DFT results

crystal & case & theory & remark & result \\
\hline
antipolar orthorhombic (Pbca) HfO2 with Y on 6.25% of the cation sites and compensating vacancies on 1.56% of the O sites & clamped to the polar phase's (001) plane at -2% biaxial strain, in its own lowest orientation, one quasi-random Hf30Y2O63 cell & HSE06 on r2SCAN+rVV10 geometries & not checked against measurements & calculated electronic band gap (counting any defect levels) 5.47 eV \\
bilayer of PtSSe (S-Pt-Se from the bottom) on ZrS2 in AbC BaC stacking & sites lettered from the bottom, anions in capitals, strained to a common lattice & HSE06 on r2SCAN+rVV10 geometries & not checked against measurements & calculated electronic band gap 1.45 eV \\
AlN in the flat-layer P6_3/mmc-type hexagonal structure (planarity imposed), with Zn on 16.7% and Hf on 16.7% of cation sites & clamped to the wurtzite phase's (0001) plane at +2% biaxial strain, one quasi-random Al32Zn8Hf8N48 cell & DFT (LDA) & the same calculation in HSE06 missed its lab check & calculated electronic band gap (counting any defect levels) 0.67 eV \\
Hf-doped layered hexagonal Al0.75Sc0.25N with charge-compensating cation vacancies (Hf on 6.25%, vacancies on 2.08% of cation sites), layers held flat & clamped to the wurtzite phase's (0001) plane at -2% biaxial strain, one quasi-random Al32Sc12Hf3N48 cell & HSE06 on r2SCAN+rVV10 geometries & this method missed its lab check & calculated electronic band gap (counting any defect levels) 2.79 eV \\